Crystal  Symmetry  Functional  Result
C18H16N2S2  P21/c  r²SCAN+rVV10  mean Bader charge (C) 0.07 e; mean Bader charge (H) 0.07 e; mean Bader charge (N) -1.30 e; mean Bader charge (S) 0.12 e
Ca2AgGe2  C2/m  r2SCAN  mean Bader charge (Ca) 1.38 e; mean Bader charge (Ag) -0.59 e; mean Bader charge (Ge) -1.08 e
C6H8O4Zn  P-1  r²SCAN+rVV10  mean Bader charge (Zn) 1.40 e; mean Bader charge (H) 0.03 e; mean Bader charge (C) 0.57 e; mean Bader charge (O) -1.27 e
BiMg2FeO6  R3  r²SCAN+U  mean Bader charge (Bi) 2.55 e; mean Bader charge (Mg) 1.76 e; mean Bader charge (Fe) 1.95 e; mean Bader charge (O) -1.33 e
YVS3  Pnma  r2SCAN  mean Bader charge (Y) 2.04 e; mean Bader charge (V) 1.54 e; mean Bader charge (S) -1.19 e
SrCa3Rh  P-1  r2SCAN  mean Bader charge (Sr) 1.00 e; mean Bader charge (Ca) 0.80 e; mean Bader charge (Rh) -3.40 e
FeIrP  F-43m  r2SCAN  mean Bader charge (Fe) 0.62 e; mean Bader charge (Ir) -0.45 e; mean Bader charge (P) -0.17 e
LaPtSn2  Immm  r2SCAN  mean Bader charge (La) 1.52 e; mean Bader charge (Pt) -1.46 e; mean Bader charge (Sn) -0.03 e
La2MgSn  P4/mmm  r2SCAN  mean Bader charge (La) 0.94 e; mean Bader charge (Mg) 0.05 e; mean Bader charge (Sn) -1.93 e
Ba3Mg2Bi4  C2/m  r²SCAN+rVV10  mean Bader charge (Ba) 1.26 e; mean Bader charge (Mg) 1.45 e; mean Bader charge (Bi) -1.67 e
Ba2SeO5  I4mm  r2SCAN  mean Bader charge (Ba) 1.63 e; mean Bader charge (Se) 2.77 e; mean Bader charge (O) -1.21 e
Cs2Na3H5  C2/m  r2SCAN  mean Bader charge (Cs) 0.75 e; mean Bader charge (Na) 0.82 e; mean Bader charge (H) -0.79 e
BaN  C2/m  r²SCAN+rVV10  mean Bader charge (Ba) 1.24 e; mean Bader charge (N) -1.24 e
TaNiIrPt  I-4m2  r2SCAN  mean Bader charge (Ta) 1.71 e; mean Bader charge (Ni) 0.01 e; mean Bader charge (Ir) -0.83 e; mean Bader charge (Pt) -0.89 e
Rb2Rh2US6  C2/m  r2SCAN  mean Bader charge (Rb) 0.82 e; mean Bader charge (Rh) 0.60 e; mean Bader charge (U) 2.09 e; mean Bader charge (S) -0.82 e
Au2SiSb  R-3m  r2SCAN  mean Bader charge (Au) -0.68 e; mean Bader charge (Si) 0.79 e; mean Bader charge (Sb) 0.56 e
Ca2Ir3CuSi4  P-4m2  r2SCAN  mean Bader charge (Ca) 1.42 e; mean Bader charge (Ir) -2.12 e; mean Bader charge (Cu) -0.11 e; mean Bader charge (Si) 0.91 e
La2Co4GaAl  P-3m1  r2SCAN  mean Bader charge (La) 1.32 e; mean Bader charge (Co) -0.91 e; mean Bader charge (Ga) -0.36 e; mean Bader charge (Al) 1.35 e
MgBe13  Fm-3c  r2SCAN  mean Bader charge (Mg) 1.67 e; mean Bader charge (Be) -0.13 e
AgBi2TaO6  P21/c  r2SCAN  mean Bader charge (Ag) 0.63 e; mean Bader charge (Bi) 1.95 e; mean Bader charge (Ta) 3.02 e; mean Bader charge (O) -1.26 e
ZnNi4O8  R-3m  r²SCAN+U  mean Bader charge (Zn) 1.42 e; mean Bader charge (Ni) 1.48 e; mean Bader charge (O) -0.92 e
Zr6PdSn2  P-62m  r2SCAN  mean Bader charge (Zr) 0.97 e; mean Bader charge (Pd) -2.30 e; mean Bader charge (Sn) -1.77 e
Tl2BaCr2O8  R-3m  r2SCAN  mean Bader charge (Tl) 0.87 e; mean Bader charge (Ba) 1.69 e; mean Bader charge (Cr) 2.16 e; mean Bader charge (O) -0.97 e
LaTiTaGe2  I-4m2  r2SCAN  mean Bader charge (La) 1.49 e; mean Bader charge (Ti) 1.11 e; mean Bader charge (Ta) 0.32 e; mean Bader charge (Ge) -1.46 e